First-principles data

In₂Ga₃As₄Sb in #22, Hg replacing In, 1 in every 6 substituted
functional: DFT-LDA
remark: doubtful: it includes the strain energy of another functional's geometry
substitution energy: 0.54 eV

Fe₄Ni₃Pt₃Cu₂ intermetallic in #139
functional: DFT (PBEsol)
magnetization M: 1.09 μB/atom

Li3CeSb2 in P-3m1, (10-10) surface, 7.9 Å film
functional: PBEsol+SOC
magnetization M: 0.16 μB/atom

yttrium tungsten carbide (YWC₂) in #62, (1 1 0) surface, 7.2 Å thick film
functional: HSE06 hybrid DFT
remark: doubtful: it includes the strain energy of another functional's geometry
E_surf: 2.46 J m⁻²

thallium mercury bromide (Tl₂HgBr₄) in #12, (0 0 1) surface, 7.4 Å thick film
functional: HSE06 hybrid DFT
valence band maximum below the vacuum level: 6.38 eV

zirconium titanium carbide (Zr₂TiC₃) in #139
functional: SCAN+rVV10
density of electronic states g(E) within roughly 0.4 eV on either side of the Fermi level: 0.138 states/eV per atom

SrPdZnSn₂ intermetallic, (100) surface slab, film thickness ~9 Å, plane indexed on the ordered lattice
functional: r2SCAN meta-GGA
work function Φ: 3.95 eV

Zr3CuAl3Si2 in P-62m
functional: DFT-LDA
density of electronic states g(E) within roughly 0.2 eV on either side of the Fermi level: 0.383 states/eV per atom

BaMnFeP2 in I-4m2
functional: MACE-MPA-0 (machine-learned potential)
formation energy: -0.80 eV/atom

Ta3WMo2 in P4/mmm, (101) surface, 9.1 Å film
functional: r2SCAN meta-GGA
density of electronic states g(E) within roughly 0.2 eV on either side of the Fermi level: 0.800 states/eV per atom

zircon-type ytterbium orthovanadate, (1 1 0) surface, 4.9 Å thick film
functional: HISS
remark: doubtful: it includes the strain energy of another functional's geometry
E_surf: -0.21 J m⁻²

Ga2Te3Se2 in C2/m
functional: PET-OMAD-S+D3(BJ) (machine-learned potential)
formation energy: -0.26 eV/atom